Computed values

Q: What does r2SCAN give for the point defect Cd_Al in wurtzite AlN in P63mc (total spin moment of 1 μB in the 0 charge state and 0 μB in the -1 charge state)?
A: The mass-weighted atomic displacement between the relaxed 0 and -1 charge states is 1.22 amu^½ Å and the largest shift in atomic position between the relaxed 0 and -1 charge states is 0.09 angstrom.

Q: What does HSE06 give for As on Si's site in α-quartz SiO2 in P3221 (net spin 0 μB at charge +1 and 1 μB at charge 0) (remark: one charge is never the lowest (negative U))?
A: The mass-weighted atomic displacement between the relaxed +1 and 0 charge states is 5.18 amu^½ Å and the largest shift in atomic position between the relaxed +1 and 0 charge states is 0.56 angstrom.

Q: What does HISS give for the point defect Al_Zr in monoclinic ZrO2 in P21/c (total spin moment of 1 μB in the 0 charge state and 0 μB in the -1 charge state) (remark: the same atoms are lower as another defect)?
A: The mass-weighted atomic displacement between the relaxed 0 and -1 charge states is 2.95 amu^½ Å and the largest shift in atomic position between the relaxed 0 and -1 charge states is 0.29 angstrom.

Q: What does HSE06 give for H interstitial near the o-Hf0.5Zr0.5O2(100)/a-SiO2 interface (depth of 2.7 Å in amorphous SiO2 from interface 2, 1 O neighbor(s) in charge state +1, 1 Si and 1 Zr neighbor(s) in charge state -1) (remark: one site in one model; its depth differs with its charge; this method missed its lab check; includes rebonding)?
A: The ΔQ between the relaxed geometries of charge states +1 and -1 is 10.3 amu^½ Å.

Q: What does r2SCAN give for the point defect C_i in alpha-Al2O3 (spin magnetic moments of 0 and 1 μB in charge states +4 and +3, respectively, metastable in charge state +3) (remark: the same atoms are lower as another defect; an unsure charge correction)?
A: The mass-weighted atomic displacement between the relaxed +4 and +3 charge states is 4.21 amu^½ Å and the largest shift in atomic position between the relaxed +4 and +3 charge states is 0.77 angstrom.

Q: What does DD-r2SCAN give for the Au_Si–F_i pair in diamond cubic Si (total spin moment of 1 μB in the +1 charge state and 2 μB in the 0 charge state) (remark: it has rearranged away from the named sites; the spin is unsure)?
A: The mass-weighted atomic displacement between the relaxed +1 and 0 charge states is 2.38 amu^½ Å and the largest shift in atomic position between the relaxed +1 and 0 charge states is 0.14 angstrom.

Task: estimate the HISS result for the point defect B_C in 4H-SiC (k configuration on the C sublattice, M(q = +1) = 2 μ_B, M(q = 0) = 1 μ_B).
Answer: mass-weighted atomic displacement between the relaxed +1 and 0 charge states 0.84 amu^½ Å and largest shift in atomic position between the relaxed +1 and 0 charge states 0.09 angstrom

Task: estimate the HISS result for the V_Ga–H_i pair in ZnGaInO4 in P2/m (cation-ordered cell, M = 1 μB at charge -1, M = 0 μB at charge -2) (remark: one charge is never the lowest (negative U)).
Answer: mass-weighted atomic displacement between the relaxed -1 and -2 charge states 3.95 amu^½ Å and largest shift in atomic position between the relaxed -1 and -2 charge states 0.23 angstrom